When N diffusion along the (21-31) twin boundary in hcp Ru is calculated with DFT (PBEsol) (remark: the same calculation in r2SCAN missed its lab check), the Arrhenius activation energy for diffusion along [-12-1-3], including any point-defect formation term is 0.50 eV, the activation energy including any defect formation (in the plane, perpendicular to [-12-1-3]) is 1.37 eV, the change in diffusion activation energy from bulk to boundary (direction of lowest activation energy) is -0.57 eV and the Qgb,min − Q_bulk + E_seg is -2.31 eV.